Computed values

Q: What does r2SCAN+rVV10 give for PrNbO4(110) on LiRhO2(0001)?
A: The work of separation is 1.93 J/m², the shortest distance across is 1.82 Å and the interface dipole is 0.35 eV.

Q: What does r2SCAN+rVV10 give for Fm-3m YN(100) on Fm-3m HfO2(110)?
A: The work of separation is 2.56 J/m², the shortest distance across is 2.26 Å and the interface dipole is -0.66 eV.

Task: estimate the r2SCAN+rVV10 result for a film of Cd(0001) on VSi2(11−21) (C40 type).
Answer: work of separation 1.32 J/m², work of adhesion (at most twice the metal's surface energy) 0.92 J/m², contact angle 0 degrees and spacing 2.38 Å

Q: What does r2SCAN+rVV10 give for HfGeO4(001) on MgCO3(10-14)?
A: The work of separation is 0.37 J/m², the shortest distance across is 2.15 Å and the interface dipole is 0.12 eV.

Q: What does r2SCAN+rVV10 give for Sn(100) on MgF2(100) (rutile structure) (remark: this method failed a lab check: a work of adhesion's change between two substrates)?
A: The work of separation is 0.21 J/m², the work of adhesion (at most twice the metal's surface energy) is 0.21 J/m² and the contact angle is 130 degrees.

Q: What does r2SCAN+rVV10 give for a film of Pd(001) on CaWO4(001) (scheelite type) (remark: this method failed a lab check: a work of adhesion's change between two substrates)?
A: The work of separation is 0.79 J/m², the work of adhesion (at most twice the metal's surface energy) is 0.79 J/m² and the contact angle is 128 degrees.

Q: What does r2SCAN+rVV10 give for BaNb7O9(001) on Be(0001)?
A: The work of separation is 1.27 J/m², the shortest distance across is 3.25 Å and the contact potential is -4.47 eV.

Q: What does r2SCAN+rVV10 give for β-MoTe2(001) on Ga(111)?
A: The work of separation is 0.64 J/m², the shortest distance across is 2.73 Å and the contact potential is 0.36 eV.